harmonic transition-state theory on rev-vdW-DF2 gives the reaction CHC* → CH* + C* on Al-terminated D023-ZrAl3(110) (remark: this method missed its lab check on barriers; the saddle has no imaginary mode on a rigid slab) a log10 of the forward rate constant in s⁻¹ (200 °C) of 0.3, a log10 of the forward rate constant in s⁻¹ (300 °C) of 2.5, a log10 of the forward rate constant in s⁻¹ (400 °C) of 4.1 and a log10 of the backward rate constant in s⁻¹ (300 °C, per site at unit coverages) of 1.6.
harmonic transition-state theory on optB88-vdW//rev-vdW-DF2 predicts that the reaction Rh(cyclo[CH2CH2CHCHCH2CHCHCH])(EtCp)* → Rh(EtCp)* + cyclo[CH2CH2CHCHCH2CHCHCH]* on Rh(100) (remark: the same calculation in rev-vdW-DF2 missed its lab check on barriers; a bond is so stretched that an adsorbate may be little more than its pieces; close to its periodic image, so may depend on the cell's size; the barrier may be far too high, as the path may not begin at the reactant's lowest pose; the path may not begin at the reactant's pose; DFT didn't follow the whole path; the saddle is mainly another motion than the bond's breaking) has a log10 of the forward rate constant in s⁻¹ (200 °C) of 5.5, a log10 of the forward rate constant in s⁻¹ (300 °C) of 6.6 and a log10 of the forward rate constant in s⁻¹ (400 °C) of 7.4.
harmonic transition-state theory on optB88-vdW//rev-vdW-DF2 predicts that N₂O* dissociation to NO* + N* on C₂H₅/Ru(0001) with 4.9 C₂H₅ species/nm² (A = 1.02 nm²) (remark: the same calculation in rev-vdW-DF2 missed its lab check on clean surfaces' barriers; the layer has a lower arrangement that the search missed; the layer rearranges into a higher form than its reference, and a lower one may exist; the search may have missed a lower arrangement of the layer) has a log10 of the forward rate constant in s⁻¹ (200 °C) of 12.3, a log10 of the forward rate constant in s⁻¹ (300 °C) of 12.4, a log10 of the forward rate constant in s⁻¹ (400 °C) of 12.5 and a log10 of the backward rate constant in s⁻¹ (300 °C, per site at unit coverages) of -7.0.
harmonic transition-state theory on rev-vdW-DF2 gives N₂O* → NO* + N* on Cp-precovered Mo(110) (2.3 Cp/nm²) (A = 1.75 nm²) (remark: this method missed its lab check on clean surfaces' barriers; an adsorbed state may be short-lived; it may split as it lands) a log10 of the forward rate constant in s⁻¹ (200 °C) of 8.5, a log10 of the forward rate constant in s⁻¹ (300 °C) of 9.3 and a log10 of the forward rate constant in s⁻¹ (400 °C) of 9.8.
harmonic transition-state theory on RPBE//rev-vdW-DF2 predicts that the step SiH₂Cl₂* → SiH₂Cl* + Cl* on Cl-precovered CsCl-type RuSi(110) (Ru/Si termination, 7.2 Cl nm⁻²) (A = 0.97 nm²) (remark: the layer rearranges into a higher form than its reference, and a lower one may exist; the saddle has no imaginary mode on a rigid slab; the surface itself rearranges; the saddle is mainly another motion than the bond's breaking; the reactant is unbound in this method, so this means little) has a log10 of the forward rate constant in s⁻¹ (200 °C) of 4.3, a log10 of the forward rate constant in s⁻¹ (300 °C) of 5.8 and a log10 of the forward rate constant in s⁻¹ (400 °C) of 6.9.
harmonic transition-state theory on RPBE//rev-vdW-DF2 predicts that the reaction Ir(hfac)(CO)2* + H* → Ir(CO)2* + Hhfac* on Ir(211) (Hhfac: hexafluoroacetylacetone (enol), hfac: hexafluoroacetylacetonate) (remark: the path may rise further; only an estimate, as no saddle converged) has a log10 of the forward rate constant in s⁻¹ (200 °C, per site at unit coverages) of 0.6, a log10 of the forward rate constant in s⁻¹ (300 °C, per site at unit coverages) of 2.9, a log10 of the forward rate constant in s⁻¹ (400 °C, per site at unit coverages) of 4.5 and a log10 of the backward rate constant in s⁻¹ (300 °C, per site at unit coverages) of -1.2.
harmonic transition-state theory on rev-vdW-DF2 predicts that the surface reaction C₂H₄_ads → CH₂CH_ads + H_ads on HfN(100), Hf/N termination (remark: this method missed its lab check on barriers) has a log10 of the forward rate constant in s⁻¹ (200 °C) of 4.0, a log10 of the forward rate constant in s⁻¹ (300 °C) of 5.6, a log10 of the forward rate constant in s⁻¹ (400 °C) of 6.7, a log10 of the backward rate constant in s⁻¹ (300 °C, per site at unit coverages) of 6.9 and a log10 of the reaction probability per collision from the gas (300 °C) of -2.1.
harmonic transition-state theory on optB88-vdW//rev-vdW-DF2 gives the reaction Ni(EtCp)2* → Ni(EtCp)* + (EtCp)* on Al/Ni-terminated NiAl(110) precovered with 4.9 C2H5 per nm² (A = 1.64 nm²) (remark: the same calculation in rev-vdW-DF2 missed its lab check on clean surfaces' barriers; only an estimate, as no saddle converged; may be too fast, as any rise to the separated fragments isn't counted) a log10 of the forward rate constant in s⁻¹ (200 °C) of -7.0, a log10 of the forward rate constant in s⁻¹ (300 °C) of -3.7, a log10 of the forward rate constant in s⁻¹ (400 °C) of -1.3 and a log10 of the reaction probability per collision from the gas (300 °C, if the layer doesn't block it) of -12.8.
harmonic transition-state theory on RPBE//rev-vdW-DF2 predicts that the reaction SiI₂OCH(CH₂N(CH₃)₂)(CH₃)* → SiIOCH(CH₂N(CH₃)₂)(CH₃)* + I* on Ni/Si-terminated NiSi(010) (axes b < a < c) (remark: the surface itself rearranges; may include a sideways shift of the top layer, which this method favours) has a log10 of the forward rate constant in s⁻¹ (200 °C) of 11.0, a log10 of the forward rate constant in s⁻¹ (300 °C) of 11.3 and a log10 of the forward rate constant in s⁻¹ (400 °C) of 11.5.
harmonic transition-state theory on RPBE//rev-vdW-DF2 predicts that the reaction CH2NCH* → CH2* + HCN* on Al-terminated Ni2Al3(10-11) has a log10 of the forward rate constant in s⁻¹ (200 °C) of 1.8, a log10 of the forward rate constant in s⁻¹ (300 °C) of 3.8, a log10 of the forward rate constant in s⁻¹ (400 °C) of 5.2 and a log10 of the backward rate constant in s⁻¹ (300 °C, per site at unit coverages) of -3.5.
harmonic transition-state theory on RPBE//rev-vdW-DF2 gives SiH₂Cl₂* → SiH₂Cl* + Cl* on Si-terminated tetragonal WSi₂(112) with 8.0 Cl/nm² preadsorbed (A = 1.24 nm²) (remark: the surface itself rearranges; the layer rearranges into a lower form than its reference; the layer has a lower arrangement that the search missed; the barrier may be too high, as the path starts above the reactants' lowest state; counts from the reactant's rearranged layer; the top may be too high, as its layer is in a higher form than the reactant's; may include a further rebuilding of the surface; the reactant is unbound in this method, so this means little) a log10 of the forward rate constant in s⁻¹ (200 °C) of -20.8, a log10 of the forward rate constant in s⁻¹ (300 °C) of -15.0 and a log10 of the forward rate constant in s⁻¹ (400 °C) of -11.0.
harmonic transition-state theory on r²SCAN+rVV10//rev-vdW-DF2 gives the reaction Hf(CH2)(CH3)Cp2* → Hf(CH3)Cp2* + CH2* on Si-terminated HfSi(210) (axes b < c < a) (remark: the same calculation in rev-vdW-DF2 missed its lab check on barriers) a log10 of the forward rate constant in s⁻¹ (200 °C) of 3.0, a log10 of the forward rate constant in s⁻¹ (300 °C) of 4.8, a log10 of the forward rate constant in s⁻¹ (400 °C) of 6.0 and a log10 of the backward rate constant in s⁻¹ (300 °C, per site at unit coverages) of 2.9.
harmonic transition-state theory on r²SCAN+rVV10//rev-vdW-DF2 predicts that the reaction AlH3(N(CH3)3)* → AlH3* + N(CH3)3* on Al-terminated γ-TiAl(110) precovered with 8.8 CH3 per nm² (A = 1.37 nm²) (remark: the same calculation in rev-vdW-DF2 missed its lab check on clean surfaces' barriers; the surface itself rearranges; the layer rearranges into a lower form than its reference; it may split as it lands; counts from the reactant's rearranged layer; the search may have missed a lower arrangement of the layer; may include a further rebuilding of the surface; the layer is metastable; only an estimate, as no saddle converged; the slab's lower magnetic state isn't used; may be too fast, as any rise to the separated fragments isn't counted) has a log10 of the forward rate constant in s⁻¹ (200 °C) of 6.3, a log10 of the forward rate constant in s⁻¹ (300 °C) of 7.7 and a log10 of the forward rate constant in s⁻¹ (400 °C) of 8.7.
harmonic transition-state theory on RPBE//rev-vdW-DF2 predicts that the reaction Ti(N(CH3)2)3(Cp)* → Ti(N(CH3)2)2(Cp)* + N(CH3)2* on Si-terminated TiSi(210) (axes b < c < a) (remark: the reactant is unbound in this method, so this means little) has a log10 of the forward rate constant in s⁻¹ (200 °C) of 1.5, a log10 of the forward rate constant in s⁻¹ (300 °C) of 3.3 and a log10 of the forward rate constant in s⁻¹ (400 °C) of 4.6.
harmonic transition-state theory on optB88-vdW//rev-vdW-DF2 predicts that the reaction SiCH3* → CH3* + Si* on Mo/Si-terminated tetragonal MoSi2(110) (remark: the same calculation in rev-vdW-DF2 missed its lab check on barriers) has a log10 of the forward rate constant in s⁻¹ (200 °C) of 1.2, a log10 of the forward rate constant in s⁻¹ (300 °C) of 3.1, a log10 of the forward rate constant in s⁻¹ (400 °C) of 4.5 and a log10 of the backward rate constant in s⁻¹ (300 °C, per site at unit coverages) of 8.0.
harmonic transition-state theory on rev-vdW-DF2 gives the decomposition of surface-bound PtF₆ to surface-bound PtF₅ and F on Si-terminated PtSi(011) (b < a < c) bearing an Pt precoverage of 17.7 per nm² (A = 1.58 nm²) (remark: this method missed its lab check on clean surfaces' barriers; may be too fast, as any rise to the separated fragments isn't counted) a log10 of the forward rate constant in s⁻¹ (200 °C) of 3.9, a log10 of the forward rate constant in s⁻¹ (300 °C) of 5.4, a log10 of the forward rate constant in s⁻¹ (400 °C) of 6.5 and a log10 of the reaction probability per collision from the gas (300 °C) of 0.0.
harmonic transition-state theory on r²SCAN+rVV10//rev-vdW-DF2 predicts that the reaction SiCl2N(CH3)2* → N(CH3)2* + SiCl2* on Sc/Si-terminated ScSi(010) (axes c < a < b) (remark: the same calculation in rev-vdW-DF2 missed its lab check on barriers; further bonds break past the saddle) has a log10 of the forward rate constant in s⁻¹ (200 °C) of 3.2, a log10 of the forward rate constant in s⁻¹ (300 °C) of 4.9, a log10 of the forward rate constant in s⁻¹ (400 °C) of 6.2 and a log10 of the backward rate constant in s⁻¹ (300 °C, per site at unit coverages) of 3.0.
harmonic transition-state theory on RPBE//rev-vdW-DF2 predicts that the reaction TiCpNCl3* → TiCpCl3* + N* on N/Ti-terminated TiN(100) (remark: no saddle was found on the path) has a log10 of the forward rate constant in s⁻¹ (200 °C) of -17.5, a log10 of the forward rate constant in s⁻¹ (300 °C) of -12.0 and a log10 of the forward rate constant in s⁻¹ (400 °C) of -8.2.
harmonic transition-state theory on RPBE//rev-vdW-DF2 predicts that the reaction Ti(N(CH3)2)2Cl2* → Ti(N(CH3)2)2Cl* + Cl* on Si-terminated C54-TiSi2(111) precovered with 17.6 Ti per nm² (A = 1.36 nm²) (remark: the program warned about an electronic state; an adsorbed state may be short-lived; it may split as it lands; may be too fast, as any rise to the separated fragments isn't counted) has a log10 of the forward rate constant in s⁻¹ (200 °C) of 12.1, a log10 of the forward rate constant in s⁻¹ (300 °C) of 12.4 and a log10 of the forward rate constant in s⁻¹ (400 °C) of 12.5.
harmonic transition-state theory on r²SCAN+rVV10//rev-vdW-DF2 predicts that the reaction SiHCl3* → SiHCl2* + Cl* on Ni-terminated δ-Ni2Si(100) (axes b < a < c) precovered with 2.9 PF3 per nm² (1.05 nm² cell) (remark: the same calculation in rev-vdW-DF2 missed its lab check on clean surfaces' barriers; the layer rearranges into a higher form than its reference, and a lower one may exist; an adsorbed state may be short-lived; it may split as it lands) has a log10 of the forward rate constant in s⁻¹ (200 °C) of 6.4, a log10 of the forward rate constant in s⁻¹ (300 °C) of 7.5 and a log10 of the forward rate constant in s⁻¹ (400 °C) of 8.3.
harmonic transition-state theory on rev-vdW-DF2 predicts that the reaction Ru(dmbd)(CO)3* → Ru(dmbd)(CO)2* + CO* on Al-terminated RuAl(100) precovered with 4.3 C2H5 per nm² (1.61 nm² cell, dmbd: 2,3-dimethylbutadiene) (remark: this method missed its lab check on clean surfaces' barriers; the saddle has no imaginary mode on a rigid slab; may be too fast, as any rise to the separated fragments isn't counted) has a log10 of the forward rate constant in s⁻¹ (200 °C) of -1.3, a log10 of the forward rate constant in s⁻¹ (300 °C) of 0.6, a log10 of the forward rate constant in s⁻¹ (400 °C) of 1.9 and a log10 of the reaction probability per collision from the gas (300 °C, if the layer doesn't block it) of -12.9.
harmonic transition-state theory on r²SCAN+rVV10//rev-vdW-DF2 predicts that the elementary step CoCl₂* → CoCl* + Cl* on CoAl(110) (Al/Co termination) precovered with 6.6 Cl nm⁻² (A = 0.91 nm²) (remark: the same calculation in rev-vdW-DF2 missed its lab check on clean surfaces' barriers; the energy of spin polarization is rev-vdW-DF2's; the saddle has no imaginary mode on a rigid slab; the slab's lower magnetic state isn't used; may be off by tenths of an eV, from the treatment of spin) has a log10 of the forward rate constant in s⁻¹ (200 °C) of 5.4, a log10 of the forward rate constant in s⁻¹ (300 °C) of 6.7, a log10 of the forward rate constant in s⁻¹ (400 °C) of 7.5 and a log10 of the backward rate constant in s⁻¹ (300 °C, per site at unit coverages) of 10.1.
harmonic transition-state theory on optB88-vdW//rev-vdW-DF2 predicts that the surface step Si₂H₆* + Cl* → SiH₃SiH₂* + HCl* on the Si-terminated Mo₃Si(110) surface carrying 8.9 preadsorbed Cl per nm² (A = 1.35 nm²) (remark: the same calculation in rev-vdW-DF2 missed its lab check on clean surfaces' barriers; an adsorbed state may be short-lived; the layer rearranges into a higher form than its reference, and a lower one may exist; the barrier may be too high, as the path starts above the reactants' lowest state; the surface itself rearranges) has a log10 of the forward rate constant in s⁻¹ (200 °C, per site at unit coverages) of -7.1, a log10 of the forward rate constant in s⁻¹ (300 °C, per site at unit coverages) of -4.0 and a log10 of the forward rate constant in s⁻¹ (400 °C, per site at unit coverages) of -1.8.
harmonic transition-state theory on RPBE//rev-vdW-DF2 predicts that the reaction Co(iPr-amd)2* → Co(CH3CH(CH3)NC(CH3)NC(CH3)CH3)(iPr-amd)* + H* on Co/Si-terminated CoSi(100) precovered with 5.1 Cl per nm² (1.56 nm² cell, iPr-amd: N,N'-diisopropylacetamidinate) (remark: includes a transfer of charge that depends on the cell, and is probably overstated; may be too fast, as any rise to the separated fragments isn't counted; may be bound too weakly, as this method favours another spin) has a log10 of the forward rate constant in s⁻¹ (200 °C) of -11.1, a log10 of the forward rate constant in s⁻¹ (300 °C) of -7.2 and a log10 of the forward rate constant in s⁻¹ (400 °C) of -4.4.